First-principles data

[phonons alone in PBEsol, at 300 K] cubic MgRh2Tl [Fm-3m]: electron mean free path λ (300 K) = 26.8 nm
[phonons alone in PBEsol, at 300 K] NaMgIn2 [P4/mmm]: electron mean free path λ (300 K) = 13.0 nm
[phonons alone in PBEsol, at 300 K] tetragonal ScZr2ON2 [I4/mmm]: electron mean free path λ (300 K) = 6.7 nm
[phonons alone in PBEsol, at 300 K] NaAgSb [P4/nmm]: electron mean free path λ (300 K) = 8.6 nm